{"formula": "sphalerite zinc monoselenide", "case": "interstitial hydrogen atom, charge state +1, free-carrier scattering neglected, defect concentration 1 × 10²⁰ cm⁻³", "xc": "HSE06 (partly with r2SCAN force constants) + T-matrix and Boltzmann transport", "remark": "the same calculation in r2SCAN missed its lab check on dopants that give free carriers; the defect's scattering is probably a little low; rough, as an atom is too loosely held to be harmonic", "200 K lattice thermal conductivity [W/m-K]": 13.3, "400 K lattice thermal conductivity [W/m-K]": 7.83, "600 K lattice thermal conductivity [W/m-K]": 5.42}
{"formula": "β-Si3N4(0001) with 6.0 NH2 and 6.0 NH per nm², then modified (NH2 replaced by Cl: 0.7 per nm²)", "case": "recoil ejection of SiCl from the surface, 37.37 eV kick of the SiCl group as a whole away from the surface along its normal, attached through 3 Si-N bonds, Si 2.30 Å below the topmost atom, 1.50 nm² cell at 0 K, one trajectory, fragment = kicked atoms with any co-departing ligands, minus dropped ones", "xc": "r2SCAN molecular dynamics", "sum of the atomic-sphere magnetic moments of the departing fragment at 39.71 fs [Bohr magnetons]": 0.03, "sum of the atomic-sphere magnetic moments of the departing fragment at 46.35 fs [Bohr magnetons]": 0.04, "sum of the atomic-sphere magnetic moments of the departing fragment at 54.13 fs [Bohr magnetons]": 0.03, "sum of the atomic-sphere magnetic moments of the departing fragment at 96.87 fs [Bohr magnetons]": 0.58}
{"formula": "Pt(MeCp)Me3 adsorbed on bare hexagonal La2O3(0001)", "case": "non-dissociative adsorption, θ = 0.83 nm⁻²", "xc": "r2SCAN+rVV10", "length of the shortest adsorbate-to-surface C-La bond [Å]": 3.31, "maximum adsorption-induced Pt–C bond length change [Å]": 0.060}
{"formula": "(101) surface of α-cristobalite SiO₂ with 4.9 chlorine atoms per square nanometer", "case": "etch step (*O)3SiCl + HF(g) + HF(g) → (*O)2SiClF + *OH + HF(g) (HF breaking the Si-O back bond, with a second HF as the proton's relay), cell area 1.63 nm²", "xc": "rev-vdW-DF2//r2SCAN+rVV10", "remark": "not checked against measurements; a better way to the gas may need less", "desorption energy of the gas-phase product [eV]": 0.16}
{"formula": "Mn5 cluster on Ag(111)", "case": "non-reacted adsorption configuration", "xc": "RPBE", "remark": "the same calculation in r2SCAN+rVV10 missed its lab check", "energy of the heaped or upright form relative to the flat-lying form [eV]": 0.07}
{"formula": "aluminium", "sg": "Fm3̄m, #225", "case": "silicon diffusion via vacancies, on the Al sublattice, in a pair with one Al vacancy", "xc": "r2SCAN meta-GGA", "m_Si at the TS [Bohr magnetons]": 0, "V_rel (saddle point) [Å³]": -3.0, "d_min(Si-Al) at the TS [Å]": 2.52}
{"formula": "gaseous TaCl2Br3", "case": "name: tribromodichlorotantalum", "xc": "G0W0@ωB97X-D3(BJ)//ωB97X-D3(BJ)", "remark": "not checked against measurements", "EB of occupied level 13 (numbered from the HOMO, degenerate levels grouped) [eV]": 24.6, "EB of occupied level 14 (numbered from the HOMO, degenerate levels grouped) [eV]": 25.0, "EB of occupied level 15 (numbered from the HOMO, degenerate levels grouped) [eV]": 25.5}
{"formula": "H/Si(100)-(2×1) at 1 ML coverage (one H on each dimerized Si)", "case": "gain peak (mostly the Si-H stretch of SiH bonded to three Si; the higher in wavenumber of 2 such) in the infrared difference spectrum (after less before, reacting groups only, field normal to the surface, 20 cm-1 line width) of the step Si-H* + Mo(NtBu)2(NMe2)2 → Si-Mo(NtBu)2(NMe2)* + HNMe2, 1.2 nm² surface cell", "xc": "r2SCAN+rVV10", "remark": "not checked against measurements; the product may have lower forms", "increase in infrared intensity per cell (equivalent single line of the same height) [km/mol]": 15}
{"formula": "o-hafnium(IV) oxide", "sg": "Pca2₁, #29", "case": "titanium substituting for hafnium paired with an interstitial hydrogen atom, charge -3, spin 1, about C1 symmetry, nucleus: Hf with 7 O at 2.06 to 2.23 Å, 3.37 Å from the atom with the most spin", "xc": "r2SCAN on HSE06 geometries", "remark": "the electron may be partly the host's own", "net unpaired spin inside the atomic Voronoi polyhedron [electrons]": 0.014}
{"formula": "pristine MgO(100)", "case": "C atom (bonded to 3 H and N; one of 8 alike) of intact adsorbed Zr(NMe2)4, adsorption density 0.71 nm⁻²", "xc": "r2SCAN ΔSCF on r2SCAN+rVV10 geometries", "remark": "its lab check passed, but had no case like this", "C 1s binding energy (referenced to the vacuum level of the adsorbate-free surface, calibrated to one measured line) [eV]": 290.06}
{"formula": "out-diffusion of oxygen at the (101̄1) face of ruthenium", "case": "10.6 oxygen adatoms per square nanometer (7 per cell), all left on the surface but the most weakly bound, which reaches its best buried site no deeper than 2.15 Å from its best site 2.15 to 4.3 Å down", "xc": "RPBE + harmonic transition-state theory on rescaled rev-vdW-DF2 geometries and vibrations", "remark": "not checked against measurements", "log₁₀[k(200 °C)/s⁻¹]": -1.9, "log₁₀[k(300 °C)/s⁻¹]": 0.7, "log₁₀[k(400 °C)/s⁻¹]": 2.6}
{"formula": "ferroelectric lithium metatantalate", "case": "niobium substituting for tantalum", "xc": "r2SCAN with HSE06 band edges", "remark": "the carriers may be the host's own; a charge may not be stable; a further charge may be stable", "most positive stable charge [e]": 3}
{"formula": "bare GaAs(110)", "case": "reaction SiH3(NiPr2) → SiH3* + NiPr2* (dissociative adsorption), 1.35 nm² cell", "xc": "HSE06-D3(BJ)//r2SCAN+rVV10", "remark": "r2SCAN+rVV10 missed its lab check on barriers; a higher saddle may lie on the way", "ΔE‡ (from the adsorbed state) [eV]": 1.32, "energy of the transition state above the separated reactants [eV]": 0.32, "reverse barrier [eV]": 1.01, "overall kinetic barrier (largest cumulative energy climb between any state and a later one) [eV]": 1.32}
{"formula": "wurtzite zinc monoxide", "case": "osmium substituting for zinc, charge +3, spin 1/2, about Cs symmetry, nucleus: Os with 5 O at 1.79 to 2.07 Å, part of the defect and with the most spin", "xc": "PBEsol on HSE06 geometries", "net unpaired spin inside the atomic Voronoi polyhedron [electrons]": 0.621}
{"formula": "RuF₅(ads) → RuF₄(ads) + F(ads) over H-precovered (10.3 per nm²) Ru/Si-terminated RuSi(110) of the CsCl type", "case": "supercell area of 0.97 nm²", "xc": "r2SCAN+rVV10//rev-vdW-DF2", "remark": "the same calculation in rev-vdW-DF2 missed its lab check on clean surfaces' barriers; the barrier may be far too high, as the path may not begin at the reactant's lowest pose; the layer rearranges into a higher form than its reference, and a lower one may exist; the barrier may be far too high, as the top wasn't joined to the reactant; no saddle, as the path falls straight to the products", "apparent barrier along the proposed path, referenced to the gas-phase reactant [eV]": -4.18}
{"formula": "amorphous GaZnO_x (Ga/Zn = 5/1)", "case": "O atom (neighbours Ga at 1.85 Å (which has 5 O), Ga at 1.86 Å (5 O), Zn at 1.99 Å (4 O)), pristine, quenched model 1, 1 eV broadening, energies calibrated against the measured ZnO peak", "xc": "r2SCAN with half a core hole", "remark": "such values missed their lab check; a learned potential made the glass", "oxygen K-edge photoabsorption onset (defined by σ reaching 0.25 Mb) [eV]": 532.49, "O K-edge absorption centroid position in the 528–548 eV window [eV]": 539.42, "location of the 1st of 3 maxima in the O K-edge absorption cross-section [eV]": 535.5, "absorption peak position E_peak at the O K edge (peak 2 of 3) [eV]": 539.3, "photon energy at the 3rd of 3 O K-edge absorption maxima [eV]": 544.0}